Computed values

formula  system  method  remark  result
pristine Ru(0001)  reaction [C3H4F3S]* + HfCl4 → Cl* + [C3H4F3S]HfCl3 at a full inhibitor layer of CF3C2H4SH (bound by CF3C2H4SH → C3H4SF3* + ½ H2; 5.7 per nm²), less one molecule per cell,, 1.57 nm² surface unit cell, gas-phase pressure of 10 Pa  transition-state theory on optB88-vdW//r2SCAN+rVV10  not checked against measurements; from a constrained structure, not a true saddle; the products lie above the transition state; the reference layer relaxed to a lower form; the top may be a constrained point on the way into the layer; with estimated vibrations  Ea(from adsorbed state, 250 °C) in the Arrhenius rate law 0.63 eV; log10 of the first-order rate constant for reaction of the adsorbed species, in s⁻¹, at 250 °C 6.3; log10 of the reactive sticking coefficient at 250 °C -6.6
bare CoSi2(111), ending in a Si-Co-Si trilayer  reaction Hf(NMe2)4 → Hf(NMe2)3* + NMe2* (Hf(NMe2)4 = tetrakis(dimethylamido)hafnium) at a full inhibitor layer of (dimethylamino)trimethylsilane (bound by SiMe3(NMe2) → SiC5H14N* + H*; 2.7 per nm²), 1.10 nm² cell, gas at 10 Pa  transition-state theory on r2SCAN+rVV10  not checked against measurements; a surface atom is drawn up, over an unknown barrier; from a constrained structure, not a true saddle; with estimated vibrations  Ea(from adsorbed state, 250 °C) in the Arrhenius rate law 3.93 eV; log10 of the frequency factor for reaction of the adsorbed molecule in s⁻¹ at 250 °C 7.4; log10 of the first-order rate constant for reaction of the adsorbed species, in s⁻¹, at 250 °C -30.5; log10 of the reactive sticking coefficient at 250 °C -43.4
clean (100) surface of TiN  reaction [C4H10O3P]* + Mo(CO)6 → [C4H10O3P]Mo(CO)5* + CO at a full inhibitor layer of butylphosphonic acid (bound by BuPO3H2 → PC4H10O3* + ½ H2; 5.6 per nm²), 1.78 nm² surface unit cell, gas-phase pressure of 10 Pa  transition-state theory on r2SCAN+rVV10  not checked against measurements; from a constrained structure, not a true saddle; with estimated vibrations  Ea(from adsorbed state, 250 °C) in the Arrhenius rate law 7.25 eV; log10 of the frequency factor for reaction of the adsorbed molecule in s⁻¹ at 250 °C 10.6; log10 of the first-order rate constant for reaction of the adsorbed species, in s⁻¹, at 250 °C -59.2; log10 of the reactive sticking coefficient at 250 °C -73.7
amorphous HfO2 with 6.7 OH/nm²  reaction C4H11O3Si* + H2O → Si(nBu)(OH)3 + OH* at a full inhibitor layer of butyltrihydroxysilane (bound by Si(nBu)(OH)3 + OH* → SiC4H11O3* + H2O; 4.2 per nm²), 1.19 nm² surface unit cell, gas-phase pressure of 10 Pa  transition-state theory on ωB97M-V//r2SCAN+rVV10  r2SCAN+rVV10 missed its lab check on layers' densities and losses; a higher saddle may lie on the way; a lower path may exist; one patch of a glass that a learned potential made; the reference surface relaxed to a lower form  Ea(from adsorbed state, 250 °C) in the Arrhenius rate law 1.06 eV; log10 of the first-order rate constant for reaction of the adsorbed species, in s⁻¹, at 250 °C 2.1; log10 of the reverse rate constant in s⁻¹ at 250 °C 8.9; log10 of the reactive sticking coefficient at 250 °C -8.6
hydroxylated wurtzite ZnO(0001), with 5.6 bridging OH per nm²  reaction [C4H9S]* + MoO2Cl2 → Cl* + [C4H9S]MoO2Cl at a full inhibitor layer of butanethiol (bound by BuSH + OH* → C4H9S* + H2O; 5.5 per nm²), less one molecule per cell,, 1.44 nm² cell, gas at 10 Pa  transition-state theory on rev-vdW-DF2//r2SCAN+rVV10  not checked against measurements; from a constrained structure, not a true saddle; the polar slab has an unscreened field; the top may be a constrained point on the way into the layer; with estimated vibrations  Ea(from adsorbed state, 400 °C) in the Arrhenius rate law 0.81 eV; log10 of the first-order rate constant for reaction of the adsorbed species, in s⁻¹, at 400 °C 5.0; log10 of the reactive sticking coefficient at 400 °C -10.2
amorphous SiO2 with 4.1 OH per nm²  reaction C2H6ClSi* + H2 → C2H7ClSi + H* at a full inhibitor layer of dichlorodimethylsilane (bound by SiMe2Cl2 + H* → SiC2H6Cl* + HCl; 2.8 per nm²), 1.45 nm² cell, gas at 10 Pa  transition-state theory on optB88-vdW//r2SCAN+rVV10  r2SCAN+rVV10 missed its lab check on layers' densities and losses; one patch of a glass that a learned potential made; the slab has a lower form  Ea(from adsorbed state, 250 °C) in the Arrhenius rate law 2.58 eV; log10 of the first-order rate constant for reaction of the adsorbed species, in s⁻¹, at 250 °C -15.0; log10 of the reverse rate constant in s⁻¹ at 250 °C -2.3; log10 of the desorption rate constant of the gaseous product in s⁻¹ at 250 °C 12.6; log10 of the reactive sticking coefficient at 250 °C -27.5
pristine Co(0001)  reaction Mo(PhEt)2 → C16H19Mo* + H* (by C-H scission; Mo(PhEt)2 = bis(ethylbenzene)molybdenum), 1.47 nm² surface unit cell, gas-phase pressure of 10 Pa  transition-state theory on rev-vdW-DF2//r2SCAN+rVV10  this method missed its lab check on sticking probabilities; a higher saddle may lie on the way; a lower path may exist; the adsorbed molecule has a nearly broken bond; with estimated vibrations  Ea(from adsorbed state, 250 °C) in the Arrhenius rate law 0.33 eV; log10 of the first-order rate constant for reaction of the adsorbed species, in s⁻¹, at 250 °C 9.0
pristine Si0.5Ge0.5(100) with tilted dimers in a p(2×2) arrangement  reaction Si3H8 → SiH(SiH3)2* + H*, 1.22 nm² surface unit cell, gas-phase pressure of 10 Pa  transition-state theory on r2SCAN+rVV10  this method missed its lab check on sticking probabilities; a lower path may exist; one random arrangement of the alloy  Ea(from adsorbed state, 250 °C) in the Arrhenius rate law 0.16 eV; log10 of the frequency factor for reaction of the adsorbed molecule in s⁻¹ at 250 °C 11.6; log10 of the first-order rate constant for reaction of the adsorbed species, in s⁻¹, at 250 °C 10.1; log10 of the reverse rate constant in s⁻¹ at 250 °C -5.4; log10 of the reactive sticking coefficient at 250 °C -0.5
W(110), with half a layer of O in threefold hollows (2×1)  reaction [C6H6N]* + HfCl4 → Cl* + [C6H6N]HfCl3* at a full inhibitor layer of aniline (bound by aniline → C6H6N* + ½ H2; 3.5 per nm²), less one molecule per cell,, 1.70 nm² cell, gas at 10 Pa  transition-state theory on r2SCAN+rVV10  not checked against measurements; from a constrained structure, not a true saddle; with estimated vibrations  Ea(from adsorbed state, 250 °C) in the Arrhenius rate law 0.25 eV; log10 of the frequency factor for reaction of the adsorbed molecule in s⁻¹ at 250 °C 13.1; log10 of the first-order rate constant for reaction of the adsorbed species, in s⁻¹, at 250 °C 10.7; log10 of the site-normalized forward reaction rate in s⁻¹ at 250 °C, treating the reaction as irreversible 4.1
Si(110):H with one Si–H bond per top-layer atom  reaction Si-H* + Ru(tmm)(CO)3 → Si-Ru(CO)3(tmm·H)* (Ru(tmm)(CO)3 = tricarbonyl(trimethylenemethane)ruthenium), 1.25 nm² surface unit cell, gas-phase pressure of 10 Pa  transition-state theory on r2SCAN+rVV10  this method missed its lab check on sticking probabilities; from a constrained structure, not a true saddle; with estimated vibrations  Ea(from adsorbed state, 250 °C) in the Arrhenius rate law 1.58 eV; log10 of the frequency factor for reaction of the adsorbed molecule in s⁻¹ at 250 °C 13.1; log10 of the first-order rate constant for reaction of the adsorbed species, in s⁻¹, at 250 °C -2.1; log10 of the reverse rate constant in s⁻¹ at 250 °C 3.0; log10 of the site-normalized forward reaction rate in s⁻¹ at 250 °C, treating the reaction as irreversible -12.1
bare cubic TaN(100), distorted  reaction EtOH → OEt* + H* (by O-H scission, with the H going to the surface's N; EtOH = ethanol), 1.54 nm² surface unit cell, gas-phase pressure of 10 Pa  transition-state theory on optB88-vdW//r2SCAN+rVV10  r2SCAN+rVV10 missed its lab check on sticking probabilities; a structure isn't fully relaxed; its electronic state is in doubt; the ideal slab's distortion is peculiar to this cell  Ea(from adsorbed state, 250 °C) in the Arrhenius rate law 0.17 eV; log10 of the first-order rate constant for reaction of the adsorbed species, in s⁻¹, at 250 °C 11.1; log10 of the reverse rate constant in s⁻¹ at 250 °C 5.5; log10 of the site-normalized forward reaction rate in s⁻¹ at 250 °C, treating the reaction as irreversible 4.5
pristine Mo(110)  reaction Mo(CO)6 → Mo(CO)5* + CO* at a full inhibitor layer of hexanethiol (bound by HexSH → C6H13S* + ½ H2; 5.9 per nm²), 1.54 nm² surface unit cell, gas-phase pressure of 10 Pa  transition-state theory on optB88-vdW//r2SCAN+rVV10  not checked against measurements; a structure isn't fully relaxed; from a constrained structure, not a true saddle; the inhibitors move aside, over an unknown barrier; the top may be a constrained point on the way into the layer; with estimated vibrations  Ea(from adsorbed state, 250 °C) in the Arrhenius rate law 5.37 eV; log10 of the first-order rate constant for reaction of the adsorbed species, in s⁻¹, at 250 °C -39.6; log10 of the reactive sticking coefficient at 250 °C -52.5